DFT results

cubic Co4ScLa3Te4 (P-43m) by GGA-PBE => crystallographic density Dx 7.479 g/cm³, avg. NN distance rNN 2.746 angstrom, a-axis length 6.449 angstrom, average distance between Sc and its 4 nearest neighbours 2.649 angstrom, average distance between La and its 4 nearest neighbours 2.843 angstrom
rhombohedral SnSiS3 (R3c) by GGA-PBEsol => crystallographic density Dx 3.117 g/cm³, avg. NN distance rNN 2.206 angstrom, a-axis length 6.486 angstrom, cell length c 21.32 angstrom, average distance between Sn and its 6 nearest neighbours 2.844 angstrom
Sr2HfZrS4O2 (C2/m) by LDA => crystallographic density Dx 5.238 g/cm³, avg. NN distance rNN 2.347 angstrom, a-axis length 7.907 angstrom, lattice parameter b 9.994 angstrom, cell length c 6.257 angstrom, ∠(a, c) of the conventional cell 129.1 deg
orthorhombic ZnCd3S4 (Pmm2) by GGA-PBE => crystallographic density Dx 4.511 g/cm³, avg. NN distance rNN 2.463 angstrom, a-axis length 4.088 angstrom, lattice parameter b 8.217 angstrom, cell length c 5.817 angstrom, average distance between S and its 4 nearest neighbours 2.515 angstrom
Mo2Sn2S5Se3 (Cm) by rev-vdW-DF2 => crystallographic density Dx 5.054 g/cm³, avg. NN distance rNN 2.470 angstrom, a-axis length 24.06 angstrom, lattice parameter b 3.494 angstrom, cell length c 6.682 angstrom, ∠(a, c) of the conventional cell 104.8 deg
monoclinic Ga3AlIn2N6 (Cm) by GGA-PBE => crystallographic density Dx 5.894 g/cm³, avg. NN distance rNN 1.981 angstrom, a-axis length 12.20 angstrom, lattice parameter b 3.311 angstrom, cell length c 7.946 angstrom, ∠(a, c) of the conventional cell 105.1 deg
tetragonal Mg2NaRbF6 (P4/mmm) by GGA-PBE => crystallographic density Dx 3.425 g/cm³, avg. NN distance rNN 2.179 angstrom, average distance between Rb and its 12 nearest neighbours 2.884 angstrom, average distance between Na and its 12 nearest neighbours 2.823 angstrom
AlInGa2O6 (R3) by GGA-PBEsol => crystallographic density Dx 6.183 g/cm³, avg. NN distance rNN 1.936 angstrom, a-axis length 5.074 angstrom, cell length c 13.63 angstrom, average distance between In and its 6 nearest neighbours 2.172 angstrom, average distance between Al and its 6 nearest neighbours 1.932 angstrom
Cd2InSbS4Br2 (Cm) by GGA-PBE => crystallographic density Dx 4.458 g/cm³, avg. NN distance rNN 2.609 angstrom, a-axis length 14.97 angstrom, lattice parameter b 3.946 angstrom, cell length c 9.858 angstrom, ∠(a, c) of the conventional cell 106.6 deg
monoclinic W4InAlLi2O16 (C2) by GGA-PBE => crystallographic density Dx 7.049 g/cm³, avg. NN distance rNN 1.883 angstrom, a-axis length 9.417 angstrom, lattice parameter b 11.57 angstrom, cell length c 6.799 angstrom, ∠(a, c) of the conventional cell 133.2 deg
orthorhombic GaIn4SbAs4 (Imm2) by GGA-PBEsol => crystallographic density Dx 5.607 g/cm³, avg. NN distance rNN 2.583 angstrom, a-axis length 4.315 angstrom, lattice parameter b 21.46 angstrom, cell length c 6.081 angstrom, average distance between Sb and its 4 nearest neighbours 2.718 angstrom
monoclinic Ta3Se2S2 (Cm) by GGA-PBE => crystallographic density Dx 9.716 g/cm³, avg. NN distance rNN 2.520 angstrom, a-axis length 13.88 angstrom, lattice parameter b 3.307 angstrom, cell length c 6.229 angstrom, ∠(a, c) of the conventional cell 113.9 deg
monoclinic Sb4Se3STe2 (Pm) by PBE+D3(BJ) => crystallographic density Dx 6.128 g/cm³, avg. NN distance rNN 2.885 angstrom, a-axis length 7.068 angstrom, lattice parameter b 4.080 angstrom, cell length c 9.785 angstrom, ∠(a, c) of the conventional cell 103.8 deg
rhombohedral Hf2Al4C5 (R-3m) by GGA-PBEsol => crystallographic density Dx 6.773 g/cm³, avg. NN distance rNN 2.076 angstrom, a-axis length 3.311 angstrom, cell length c 40.68 angstrom, average distance between Hf and its 6 nearest neighbours 2.335 angstrom
Na2HF (P4/mmm) by GGA-PBEsol => crystallographic density Dx 2.118 g/cm³, avg. NN distance rNN 2.343 angstrom, average distance between F and its 6 nearest neighbours 2.347 angstrom, average distance between H and its 6 nearest neighbours 2.347 angstrom
monoclinic PbSnCa4O8 (P2/m) by GGA-PBE => crystallographic density Dx 5.263 g/cm³, avg. NN distance rNN 2.214 angstrom, a-axis length 5.840 angstrom, lattice parameter b 3.358 angstrom, cell length c 9.882 angstrom, ∠(a, c) of the conventional cell 90.38 deg
hexagonal Ga3In2BN6 (P-6) by rev-vdW-DF2 => crystallographic density Dx 4.689 g/cm³, avg. NN distance rNN 1.758 angstrom, a-axis length 5.562 angstrom, cell length c 7.054 angstrom, average distance between B and its 3 nearest neighbours 1.517 angstrom, average distance between Ga and its 3 nearest neighbours 1.842 angstrom
monoclinic SnGe3HfSiN8 (Pm) by GGA-PBE => crystallographic density Dx 5.666 g/cm³, avg. NN distance rNN 1.862 angstrom, a-axis length 8.168 angstrom, lattice parameter b 3.192 angstrom, cell length c 8.410 angstrom, ∠(a, c) of the conventional cell 118.9 deg
rhombohedral magnesium metasilicate (R32) by GGA-PBE => crystallographic density Dx 3.736 g/cm³, avg. NN distance rNN 1.856 angstrom, a-axis length 4.895 angstrom, cell length c 12.90 angstrom, average distance between Mg and its 3 nearest neighbours 1.954 angstrom [lab value: MgSiO3 (enstatite, Pbca): density 3.194 g/cm³ (X-ray density)]
tetragonal Cs2TeBr5Cl (I4mm) by GGA-PBEsol => crystallographic density Dx 4.353 g/cm³, avg. NN distance rNN 2.919 angstrom, a-axis length 7.638 angstrom, cell length c 10.83 angstrom, average Cl nearest-neighbor distance 2.548 angstrom, average Br nearest-neighbor distance 2.707 angstrom
rhombohedral Ni3Ti3O8 (R-3m) by GGA-PBEsol => crystallographic density Dx 5.169 g/cm³, avg. NN distance rNN 1.954 angstrom, a-axis length 5.997 angstrom, cell length c 13.85 angstrom, average distance between Ti and its 6 nearest neighbours 1.991 angstrom
triclinic Mo2VTiS8 (P-1) by rVV10 => crystallographic density Dx 4.114 g/cm³, avg. NN distance rNN 2.413 angstrom, a-axis length 6.598 angstrom, lattice parameter b 6.599 angstrom, cell length c 6.721 angstrom, average distance between V and its 6 nearest neighbours 2.398 angstrom
cubic Pb3SnSe4 (Pm-3m) by GGA-PBEsol => crystallographic density Dx 7.884 g/cm³, avg. NN distance rNN 3.030 angstrom, a-axis length 6.059 angstrom, average distance between Pb and its 6 nearest neighbours 3.030 angstrom, average distance between Sn and its 6 nearest neighbours 3.030 angstrom
cubic Cd4SeS3 (P-43m) by r²SCAN => crystallographic density Dx 4.934 g/cm³, avg. NN distance rNN 2.565 angstrom, a-axis length 5.947 angstrom, average distance between S and its 4 nearest neighbours 2.555 angstrom, average distance between Se and its 4 nearest neighbours 2.636 angstrom
Na2TaNbO6 (P4/m) by GGA-PBE => crystallographic density Dx 5.653 g/cm³, avg. NN distance rNN 2.101 angstrom, a-axis length 5.538 angstrom, cell length c 3.983 angstrom, average distance between Nb and its 6 nearest neighbours 1.990 angstrom, average distance between Ta and its 6 nearest neighbours 1.995 angstrom
orthorhombic Ir2CoMn3Ge6 (Cmmm) by GGA-PBEsol => crystallographic density Dx 9.508 g/cm³, avg. NN distance rNN 2.466 angstrom, a-axis length 5.265 angstrom, lattice parameter b 8.760 angstrom, cell length c 7.907 angstrom, average distance between Co and its 10 nearest neighbours 2.527 angstrom
SnGeSi2O8 (Pm) by GGA-PBEsol => crystallographic density Dx 5.599 g/cm³, avg. NN distance rNN 1.835 angstrom, a-axis length 4.363 angstrom, lattice parameter b 2.870 angstrom, cell length c 8.894 angstrom, ∠(a, c) of the conventional cell 90.09 deg
triclinic CuZnPd2Ir4B4 (P1) by GGA-PBE => crystallographic density Dx 12.85 g/cm³, avg. NN distance rNN 2.165 angstrom, a-axis length 5.516 angstrom, lattice parameter b 5.591 angstrom, cell length c 6.027 angstrom, average distance between Cu and its 3 nearest neighbours 2.420 angstrom
rhombohedral Nb2TaN3 (R32) by GGA-PBE => crystallographic density Dx 10.34 g/cm³, avg. NN distance rNN 2.231 angstrom, a-axis length 5.123 angstrom, cell length c 8.664 angstrom, average distance between Ta and its 6 nearest neighbours 2.230 angstrom, average distance between Nb and its 6 nearest neighbours 2.239 angstrom
rhombohedral KCsGe2I6 (R3m) by r²SCAN => crystallographic density Dx 4.026 g/cm³, avg. NN distance rNN 2.990 angstrom, a-axis length 8.366 angstrom, cell length c 22.02 angstrom, average distance between Cs and its 12 nearest neighbours 4.293 angstrom, average distance between K and its 12 nearest neighbours 4.325 angstrom
orthorhombic Ti3HfO8 (Immm) by GGA-PBEsol => crystallographic density Dx 5.742 g/cm³, avg. NN distance rNN 1.957 angstrom, a-axis length 6.023 angstrom, lattice parameter b 6.551 angstrom, cell length c 6.598 angstrom, average distance between Ti and its 6 nearest neighbours 1.965 angstrom
orthorhombic BiCu2SbS4 (Pmn21) by GGA-PBEsol => crystallographic density Dx 5.917 g/cm³, avg. NN distance rNN 2.334 angstrom, a-axis length 3.818 angstrom, lattice parameter b 6.081 angstrom, cell length c 14.17 angstrom, average distance between Bi and its 3 nearest neighbours 2.634 angstrom